Computed values

rev-vdW-DF2//r2SCAN+rVV10 gives RuO4 adsorbed on 4H-SiC(0001), with one H on each top Si atom (coverage 1.02 per nm², reacted: split into RuO (on C and Si) and 3 × OH (with H from the surface, on Si), 3 Ru-O bonds opened) (remark: not checked against measurements; other products may be lower) an energy change on reactive adsorption of the gas-phase molecule (negative if exothermic) of -3.67 eV.
DFT (r2SCAN) gives an O atom (bonded to 1 In and 2 Zn; 3.83 Å from the defect) at interstitial H (charge -1; as a hydroxyl; nearest metals In at 2.5 Å, Zn at 2.6 Å, In at 2.6 Å, Ga at 2.8 Å and Zn at 2.8 Å) in amorphous InGaZnO4 (cooled at 3 K/ps) (remark: not checked against measurements; a learned potential made the glass; it may ionize in a larger cell; metals trap two of the electrons, and in HSE06 such forms are almost never as stable as charge +1; without the cell's charged background, about 0.2 eV higher per unit of positive charge; with the core hole its sign may differ) an initial-state chemical shift of the O 1s binding energy from its mean in the defect-free film of -0.29 eV and an initial-state chemical shift of the O 1s XPS binding energy from the same atom's defect-free value of -0.03 eV.
ωB97M-V//ωB97X-D3(BJ) predicts that gaseous YCl2Br (name: bromodichloroyttrium) has a Br 4p AO contribution to the ionized MO (vertical ionization) of 88 %, a Cl 3p AO contribution to the ionized MO (vertical ionization) of 8 % and a root-mean-square radius of the orbital emptied on vertical ionisation of 1.7 Å.
HSE06 on r2SCAN geometries gives an O atom (bonded to 3 Ga; 1.59 Å from the defect) at interstitial H (charge -1; as a hydroxyl; nearest metals Ga at 2.5 Å, Ga at 2.5 Å, Ga at 2.8 Å, Ga at 3.0 Å and Ga at 3.0 Å) in Ga2O3 with an amorphous structure (remark: such values missed their lab check; a learned potential made the glass; metals trap two of the electrons, and in HSE06 such forms are almost never as stable as charge +1; includes a lasting rearrangement of the glass) an oxygen-17 quadrupolar coupling C_Q of 2.34 MHz.